## AgLa₄LiO₈ in Cmmm
LDA results
density: 7.263 g/cm³
mean distance to the nearest neighbour: 2.096 Å
lattice constant a: 5.300 Å
lattice constant b: 13.01 Å
lattice constant c: 5.296 Å
mean distance from the Ag site to its 4 nearest neighbours: 1.919 Å

## TlGaTe2 in I4/mcm, -4.5% uniaxial strain along [001]
MACE-MPA-0 (machine-learned potential) results
energy relative to the unstrained cell: 12.59 meV/atom
uniaxial stress, positive in tension: -2.640 GPa

## molybdenum disulfide (MoS₂), two-dimensional crystal
BLYP results
electron affinity: 3.89 eV

## NaCl-type strontium sulfide
GGA-PBEsol results
static permittivity: 11.4
experimental value: static permittivity 9.4

## HgMg₅STe₅ in Cm
PET-OMat-S (machine-learned potential) results
energy of formation: -0.82 eV per atom

## B₃P₂Sb in Imm2
PBE+D3(BJ) results
energy of formation: -0.13 eV per atom

## LaRh3 in R-3m, at 3 GPa
GGA-PBE results
density of states within about 0.4 eV of the Fermi level: 0.917 states/eV per atom

## Sn₂CuAu in R3, +2% (0001) biaxial strain, out-of-plane dimension fixed
r²SCAN results
density of states within about 0.4 eV of the Fermi level: 0.352 states/eV per atom
energy relative to the unstrained cell: 9.481 meV/atom
mean in-plane stress, positive in tension: 3.680 GPa

## Cr₃GeO₈ in Pmmm
PET-OMat-S (machine-learned potential) results
shear modulus (Hill average): 81.70 GPa
Young's modulus (Hill average): 215.7 GPa

## germanium monosulfide (GeS) in F4̄3m
rev-vdW-DF2 results
energy of formation: -0.03 eV per atom
experimental value: GeS (Pnma): formation enthalpy -69 kJ/mol (298 K)

## Ge2Si3 in Imm2, +1% uniaxial strain along [001]
HSE03 results
theoretical smallest direct gap: 0.871 eV

## Li3NbTe3S in R3m
GGA-PBE results
mean electron mass: 1.50 electron masses

## MoCSi in I4mm, (001)-plane biaxial strain: +3%
PET-MAD-S 1.6 (machine-learned potential) results
volume: 12.9 Å³ per atom

## GaHgSSe, two-dimensional crystal, under an in-plane biaxial strain of -1%
r²SCAN results
density of states within about 0.2 eV of the Fermi level: 0.336 states/eV per atom

## ZrHfO4 in I-4m2
GGA-PBEsol results
lowest optical phonon at the zone centre (negative if imaginary): 126.3 cm⁻¹
mean electronic relative permittivity: 4.308
long-wavelength refractive index (mean over directions): 2.076

## Al₂V₂SrO₇ in P1
PBE+U results
net moment: 0.33 μB per atom